First-principles data

| Crystal | System | Method | Remark | Result |
|---|---|---|---|---|
| a Ga dangling bond (backed by three N) with added OH near the interface of SiO2 on the polar faces of Al0.25Ga0.75N | 0.5 Å into the Al0.25Ga0.75N from interface 1, the metal face, (0001), of Al0.25Ga0.75N against SiO2 | HISS | one site in one model; the site was built around H, so may be tight; a lower structure may be missing; the passivant also bonds to other atoms; not checked against measurements | energy of the passivation reaction with O2 and H2 molecules as atom reservoirs, Fermi level at the mid-gap of Al0.25Ga0.75N, exothermic < 0 -3.84 eV; passivation energy ΔE_pass with H2O as precursor and 1/2 H2 as by-product (negative = exothermic), EF at midgap of Al0.25Ga0.75N -1.08 eV |
| •Si(Si)_3 with added OH near the interface between Al2O3 and Si(001) | 0.6 Å from the bottom Al2O3/Si(001) interface (interface 2), on the Si side | r2SCAN | one site in one model; the site was built around H, so may be tight; a lower structure may be missing; its depth differs with its charge; not checked against measurements | passivation reaction energy (negative if exothermic) exchanging atoms with O2 molecules and H2 molecules at a Fermi level at mid-gap of Si -4.48 eV; passivation reaction energy ΔEr (products minus reactants, H2O source, 1/2 H2 by-product, EF at mid-gap of Si) -1.99 eV |